Computed values

rhombohedral CrRuF6 (R-3) / r2SCAN+U / electron effective mass for density of states calculations: 18 mₑ / conduction band effective density of states Nc at 300 K: 2e+21 cm^-3 / spacing of the two lowest conduction bands in the spin channel of the CBM: 0.85 eV / energy offset to the CBM of the other spin channel: 0.97 eV / hole mass: 6.9 mₑ / density-of-states mass md* for holes: 12 mₑ
hexagonal BaCu2Al (P63/mmc) / DFT-r2SCAN / principal component of the electric field gradient at the barium site: -18.6 ×10²¹ V/m² / (Vxx − Vyy)/Vzz at the Ba site: 0.00 / abs(CQ) for Ba: 106 MHz / highest-frequency Ba NQR line: 53.0 MHz / principal component of the electric field gradient at the copper site: 6.06 ×10²¹ V/m² / (Vxx − Vyy)/Vzz at the Cu site: 0.00
triclinic La3AuS6 (P-1) / r2SCAN+rVV10 / second-order elastic constant C11: 88.0 GPa / second-order elastic constant C12: 53.3 GPa / second-order elastic constant C13: 56.2 GPa / second-order elastic constant C22: 132 GPa / second-order elastic constant C23: 34.4 GPa / second-order elastic constant C33: 69.4 GPa
trigonal CsSmMo2O8 (P-3m1) / DFT-r2SCAN / mh* (ab plane): 5.0 mₑ / mh* along c: 5.1 mₑ
trigonal BiPoBr (P3m1) / r2SCAN + spin-orbit coupling / r2SCAN gap with SOC: 0.00 eV
hexagonal Ti5Sn3As (P63/mcm) / DFT-r2SCAN / unscreened Drude plasma frequency ħω_p: 2.44 eV / lowest principal unscreened plasma frequency: 2.05 eV / first (lowest) plasmon energy: 17.05 eV / absorptance averaged over the solar spectrum in the opaque limit: 47 % / visible light transmittance of a 10 nm film: 29 % / hyperbolic bandwidth: 0.00 eV
triclinic Li2PbPaBr8 (P-1) / r2SCAN+rVV10 / electron effective mass for density of states calculations: 10 mₑ / conduction band effective density of states Nc at 300 K: 8e+20 cm^-3 / spacing of the two lowest conduction bands in the spin channel of the CBM: 0.02 eV / energy offset to the CBM of the other spin channel: 0.34 eV / density-of-states mass md* for holes: 19 mₑ / Nv at 300 K: 2.1e+21 cm^-3
Y2ZnGa3 (Pmm2) / DFT-r2SCAN / plasma frequency: 4.70 eV / vF,rms: 5.86 ×10⁵ m/s / product of electrical resistivity ρ and carrier mean free path λ: 13.7 ×10⁻¹⁶ Ω m² / lowest Drude plasma frequency: 4.04 eV / largest intraband plasma frequency: 5.60 eV / ρλ product along the best axis: 9.39 ×10⁻¹⁶ Ω m²
monoclinic PdAuSb4 (P21/c) / DFT-r2SCAN (remark: metallic, and in good metals electrons carry most of the heat) / ratio of bulk modulus to shear modulus: 2.29 / vl: 3.92 km/s / speed of sound (transverse waves): 2.06 km/s / average speed of sound: 2.30 km/s / Debye temperature θD: 237 K / lower limit of lattice thermal conductivity: 0.53 W/(m K)
monoclinic LiUBr6 (C2/c) / r2SCAN+rVV10 / magnetic moment per atom: 0.00 μ_B/atom
Ba2SiN2 (Cmce) / DFT-r2SCAN / L*: 53 / CIELAB a* (+ red, − green): -5 / yellowness (b*): 3 / C*ab: 6
orthorhombic Ce3Ag4Ge4 (Immm) / DFT-r2SCAN / maximum integrated spin magnetization within an atomic sphere: 1.04 μ_B
orthorhombic SrPdBi (Pnma) / r2SCAN+rVV10 / closest Pd–Bi contact distance: 2.81 angstrom / closest Sr–Pd contact distance: 3.32 angstrom
triclinic NaPb2AlF8 (P-1) / r2SCAN shifted to the HSE06 gap + spin-orbit coupling / refractive index in the long-wavelength limit: 1.61 / high-frequency dielectric constant ε∞: 2.60 / RI at 589 nm: 1.64 / long-wavelength refractive-index anisotropy: 0.049 / Δn at 589 nm: 0.053 / constringence: 37
hexagonal SrBi2O(BO3)2 (P63/m) / r2SCAN+rVV10 / mh* (ab plane): 1.4 mₑ / mh* along c: 1.4 mₑ
monoclinic Be2MnCl6 (C2/c) / r2SCAN+U / electron effective mass for density of states calculations: 25 mₑ / conduction band effective density of states Nc at 300 K: 3.2e+21 cm^-3 / spacing of the two lowest conduction bands in the spin channel of the CBM: 0.05 eV / hole mass: 11 mₑ / density-of-states mass md* for holes: 6.4 mₑ / Nv at 300 K: 4.1e+20 cm^-3